Calculated properties

monoclinic RbHBrF (Cm, monoclinic) by r2SCAN+rVV10 => average Bader charge of Rb 0.88 e, average Bader charge of H 0.68 e, average Bader charge of Br -0.76 e, average Bader charge of F -0.79 e
monoclinic LaAc(BO₃)₂ (C2/c, monoclinic) by r²SCAN => m*_DOS (electrons) 0.89 m0, conduction-band effective DOS at 300 K 2.1e+19 cm^-3, energy distance from the lowest conduction band to the next 0.01 eV, hole effective mass m_h* 2.4 m0, hole DOS mass m_dh 3.1 m0, valence band effective density of states N_v at 300 K 1.3e+20 cm^-3